Computed values

* low-cristobalite SiO2(101) (single-silanol coverage: 4.9 nm⁻²), band of the O-H stretch of hydrogen-bonded OH bonded to Si (the higher in wavenumber of 2 such; one mode per cell) at the reacting site before the step O-Mo(NMe2)3* → O-MoH(NMe2)2* + MeN=CH2 (earlier: Mo(NMe2)4 binds at O-H and loses NMe2 as HNMe2), simulation cell of 1.6 nm²: rev-vdW-DF2 mean length of the stretching bonds 0.990 Å